When a neutral vanadium self-interstitial in Br1 Cl5 Rb2 V1 (No. 107) (vs. pure elements, 36 atoms/cell) is calculated with vdW-DF-cx (remark: doubtful: it includes the strain energy of another functional's geometry), the defect formation energy is -1.04 eV.
When a neutral Ag vacancy (site 1 of 4) in Ag7In3 (P-1) (30-atom cell, In-rich) is calculated with r2SCAN meta-GGA, the defect formation energy is 0.38 eV.
When neutral antisite zirconium on the titanium sublattice (site 2 of 3) in N6 Nb1 Ti3 Zr2 (No. 6) (vs. pure elements, 24 atoms/cell) is calculated with HSE06 hybrid DFT (remark: doubtful: it includes the strain energy of another functional's geometry), the defect formation energy is -0.06 eV.
We ran DFT (PBEsol) on neutral antisite gallium on the aluminum sublattice in Al2 Ga1 Hf1 (No. 139) (vs. pure elements, 36 atoms/cell) and found that its defect formation energy is -0.04 eV.
When a neutral Sb vacancy in SrAuSbSe3 (P21/m) (24-atom cell, from the pure elements) is calculated with MACE-MPA-0 (machine-learned potential), the defect formation energy is 1.52 eV.
When a neutral C interstitial in SnSi6C7 (R3) (28-atom cell, from the pure elements) is calculated with HSE06 hybrid DFT, the defect formation energy is 5.76 eV.
When a neutral nitrogen interstitial defect in Ir3 Mo2 Rh3 (No. 187) (vs. pure elements, 24 atoms/cell) is calculated with HSE06 hybrid DFT (remark: doubtful: it includes the strain energy of another functional's geometry), the defect formation energy is 2.18 eV.
We ran SevenNet-0 (machine-learned potential) on a neutral phosphorus self-interstitial in B1 P1 Ta2 (No. 194) (vs. pure elements, 32 atoms/cell) and found that its defect formation energy is 0.92 eV.
We ran N12 on a neutral tin vacancy (site 1 of 3) in Ir1 La2 Pd3 Sn4 (No. 115) (vs. pure elements, 30 atoms/cell) (remark: doubtful: it includes the strain energy of another functional's geometry) and found that its defect formation energy is 2.15 eV.
When a neutral tin vacancy (site 2 of 2) in Si5 Sn1 (No. 156) (36-site supercell, μ_Sn at the Sn-rich limit) is calculated with MACE-MPA-0 (machine-learned potential) (remark: doubtful: a label or description may not fit the structure that was computed), the defect formation energy is 0.60 eV.
We ran DFT (PBEsol) on a neutral selenium vacancy (next to 2 Ge and 1 Pd) in a sheet of Ge1 Pd1 Se4 (vs. pure elements, 36 atoms/cell) and found that its defect formation energy is 0.75 eV.
We ran r2SCAN meta-GGA on a neutral vanadium vacancy (next to 2 S, 2 Se and 8 V) in S2 Se2 V5 (No. 12) (vs. pure elements, 27 atoms/cell) and found that its defect formation energy is 1.71 eV.
When neutral antisite gallium on the platinum sublattice (site 3 of 4) in Ga1 Hf2 Pt9 (No. 123) (vs. pure elements, 24 atoms/cell) is calculated with DFT (PBEsol), the defect formation energy is 1.25 eV.
When a neutral lanthanum vacancy (14-fold site) in Ir4 La3 P4 (No. 71) (vs. pure elements, 33 atoms/cell) is calculated with r2SCAN meta-GGA, the defect formation energy is 4.73 eV.
When neutral antisite indium on the magnesium sublattice in In4 Mg4 Sn1 (No. 139) (vs. pure elements, 27 atoms/cell) is calculated with PET-OMat-S (machine-learned potential), the defect formation energy is 0.03 eV.
When a neutral titanium vacancy in Cu5 Ti1 (No. 216) (24-site supercell, μ_Cu at the Cu-rich limit) is calculated with DFT-LDA (remark: doubtful: it includes the strain energy of another functional's geometry), the defect formation energy is 2.55 eV.
When a neutral germanium self-interstitial in Ca2 Fe1 Ge3 Ir4 (No. 115) (vs. pure elements, 30 atoms/cell) is calculated with DFT (PBEsol) (remark: not the ground state), the defect formation energy is 1.15 eV.
When a neutral hafnium vacancy (next to 2 Hf, 4 In and 8 Zn) in Hf2 In1 Zn3 (No. 69) (vs. pure elements, 36 atoms/cell) is calculated with HSE06 hybrid DFT (remark: doubtful: it includes the strain energy of another functional's geometry), the defect formation energy is 1.97 eV.
When a neutral silicon vacancy (site 5 of 8) in Ge2 Si4 Sn1 (No. 160) (vs. pure elements, 42 atoms/cell) is calculated with TM (remark: doubtful: it includes the strain energy of another functional's geometry), the defect formation energy is 1.19 eV.
We ran HSE06 hybrid DFT on a neutral fluorine interstitial defect in In1 Li1 O8 Rh4 (No. 216) (vs. pure elements, 28 atoms/cell) (remark: doubtful: it includes the strain energy of another functional's geometry) and found that its defect formation energy is -0.06 eV.
We ran HSE06 hybrid DFT on a neutral fluorine vacancy (1-fold site) in F6 Th1 Tl2 (No. 189) (vs. pure elements, 27 atoms/cell) (remark: doubtful: it includes the strain energy of another functional's geometry) and found that its defect formation energy is 5.40 eV.
We ran MACE-MPA-0+D3(BJ) (machine-learned potential) on neutral antisite silicon on the cobalt sublattice (next to 2 Si and 6 V) in Co1 Si1 V1 (No. 166) (vs. pure elements, 24 atoms/cell) and found that its defect formation energy is -0.14 eV.
When a neutral Ag interstitial in Ca4MgAg (P4/mmm) (24-atom cell, from the pure elements) is calculated with DFT (PBEsol), the defect formation energy is 0.21 eV.
We ran DFT (PBEsol) on a neutral titanium vacancy in O4 Ti1 Zn2 (No. 74) (vs. pure elements, 28 atoms/cell) and found that its defect formation energy is 13.55 eV.